With r2SCAN+SOC, we obtain for Pb substituting for Ag in AgCuZnGeTe4 (I-4) (1 in 4) an electronic density of states near the Fermi level (within about 0.4 eV) of 0.253 states/eV per atom. Calculations on a neutral Sc vacancy in Sc2SbTe (R-3m) (28-atom cell) with r2SCAN yield an electronic density of states near the Fermi level (within about 0.4 eV) of 0.412 states/eV per atom. Calculations on ordered In0.75Ga0.25P0.5Sb0.5 (R3m) with r2SCAN yield an electronic density of states near the Fermi level (within about 0.4 eV) of 0.033 states/eV per atom. Calculations on B substituting for N in CaCo2Si2N (I4/mmm) (1 in 5) with PBEsol yield an electronic density of states near the Fermi level (within about 0.4 eV) of 0.445 states/eV per atom. With HISS, we obtain for neutral Kr in an interstitial position in ZrPd12Bi3 (P4/mmm) (32 atoms per supercell) (remark: doubtful: the average over energy may be far from the value at the Fermi level itself, and can even change the other way) an electronic density of states near the Fermi level (within about 0.4 eV) of 0.329 states/eV per atom. Calculations on In5N2As3 (Cm) with MS-PBEl yield an electronic density of states near the Fermi level (within about 0.4 eV) of 0.049 states/eV per atom. With WC, we obtain for Ga substituting for Ge in Cu2GeTe3 (Cc) (1 in 6) an electronic density of states near the Fermi level (within about 0.4 eV) of 0.267 states/eV per atom. With r2SCAN, we obtain for Ru2CuCo2 (Cm) an electronic density of states near the Fermi level (within about 0.4 eV) of 1.047 states/eV per atom, a spin polarization ratio near the Fermi energy of -10.97 % and a largest single-site spin moment (m_max) of 1.861 μ_B. With r2SCAN, we obtain for a neutral Ni-on-S antisite (4-fold site) in Ni4AuS8 (F-43m) (26 atoms per supercell) an electronic density of states near the Fermi level (within about 0.4 eV) of 0.488 states/eV per atom. Calculations on a neutral Au-on-Ir antisite in Sr2IrAuIn4 (Amm2) (32 atoms per supercell) with PBEsol yield an electronic density of states near the Fermi level (within about 0.4 eV) of 0.457 states/eV per atom. With HSE06, we obtain for a neutral In vacancy in La6In2O (Fm-3m) (36-atom cell) an electronic density of states near the Fermi level (within about 0.4 eV) of 0.785 states/eV per atom. With PBEsol, we obtain for a neutral Rh-on-Ru antisite in RuRh2Al3 (P4/mmm) (24 atoms per supercell) an electronic density of states near the Fermi level (within about 0.4 eV) of 0.246 states/eV per atom. Calculations on Pt3AgCu2Al2 (Pmmm) with r2SCAN+SOC yield an electronic density of states near the Fermi level (within about 0.4 eV) of 0.247 states/eV per atom. With HISS, we obtain for As-site Sn in a sheet of MnAsS4 (1 out of 6) an electronic density of states near the Fermi level (within about 0.4 eV) of 0.157 states/eV per atom, a spin polarization ratio near the Fermi energy of 24.55 %, a total spin moment per cell of 13.46 μ_B and a largest single-site spin moment (m_max) of 3.424 μ_B. With HSE06, we obtain for Cu2ZnAlSe4 (I-42m) an electronic density of states near the Fermi level (within about 0.4 eV) of 0.411 states/eV per atom. With TASK, we obtain for ZrTaNb4W2S16 (Amm2) an electronic density of states near the Fermi level (within about 0.4 eV) of 0.405 states/eV per atom.